DFT results

1. A15 Mo₃Sn [Pm3̄n, no. 223], +0.8% biaxial strain in the (110) plane: DFT-PBEsol density of electronic states g(E) within roughly 0.2 eV on either side of the Fermi level 0.602 states/eV per atom, energy relative to the unstrained structure 2.558 meV per atom, mean in-plane normal stress in the tension-positive convention 3.130 GPa
2. zirconium vanadium carbide ZrV₃C₄ [Pmm2, no. 25]: optB86b-vdW density of electronic states g(E) within roughly 0.2 eV on either side of the Fermi level 0.569 states/eV per atom
3. Ba-Sr-Zn-In compound BaSrZn₂In₂ [P3̄m1, no. 164]: DFT-PBEsol density of electronic states g(E) within roughly 0.2 eV on either side of the Fermi level 0.486 states/eV per atom, modulus of rigidity (Hill average) 23.84 GPa, Young's modulus (Voigt–Reuss–Hill average) 59.04 GPa, elastic stiffness c11 88.92 GPa, elastic stiffness c12 21.37 GPa, elastic stiffness c13 22.73 GPa
4. Au-Sn-In compound AuSn₂In [I4/mmm, no. 139]: DFT-PBEsol density of electronic states g(E) within roughly 0.2 eV on either side of the Fermi level 0.399 states/eV per atom, polarization-averaged intraband plasma energy 8.372 eV, basal-plane Drude plasma energy ħω_p 8.241 eV, free-carrier plasma energy in the c direction 8.629 eV, direction-averaged resistivity scaling figure of merit (ρ_0λ) 9.196 10⁻¹⁶ Ω m², ρλ figure of merit for basal-plane transport 9.385 10⁻¹⁶ Ω m²
5. Ta-W-Re compound Ta₄WRe [P4/mmm, no. 123]: HSEsol density of electronic states g(E) within roughly 0.2 eV on either side of the Fermi level 0.527 states/eV per atom
6. Nb-Ru-Ag compound Nb₃Ru₄Ag [I4/mmm, no. 139]: DFT-HSE06 density of electronic states g(E) within roughly 0.2 eV on either side of the Fermi level 0.171 states/eV per atom
7. Ni-Co-Cu compound Ni₃Co₂Cu [P3̄m1, no. 164]: MS1 density of electronic states g(E) within roughly 0.2 eV on either side of the Fermi level 0.934 states/eV per atom, electron spin polarization in an energy window around E_F -63.61 %, largest local magnetic moment (spin contribution) 2.000 μB
8. IrPdCuAl [F-43m], -1% uniaxial strain along [110]: DFT-r2SCAN density of electronic states g(E) within roughly 0.2 eV on either side of the Fermi level 0.353 states/eV per atom, Fermi velocity averaged over the Fermi surface 5.770 10⁵ m/s, energy relative to the unstrained structure 0.875 meV per atom, uniaxial tensile stress (negative in compression) -2.137 GPa
9. AuPd2In [P4/mmm]: TPSS density of electronic states g(E) within roughly 0.2 eV on either side of the Fermi level 0.193 states/eV per atom, Fermi velocity averaged over the Fermi surface 6.279 10⁵ m/s
10. CaAuCd3 [I4mm]: DFT-r2SCAN density of electronic states g(E) within roughly 0.2 eV on either side of the Fermi level 0.484 states/eV per atom
11. hexagonal MgB₂: DFT (LDA) density of electronic states g(E) within roughly 0.2 eV on either side of the Fermi level 0.235 states/eV per atom, Fermi velocity averaged over the Fermi surface 8.316 10⁵ m/s
12. Sc-Ag-Sn compound Sc₂AgSn [Fm3̄m, no. 225], on the lattice of Y2AgSn: DFT-PBEsol density of electronic states g(E) within roughly 0.2 eV on either side of the Fermi level 1.228 states/eV per atom, Fermi velocity averaged over the Fermi surface 1.833 10⁵ m/s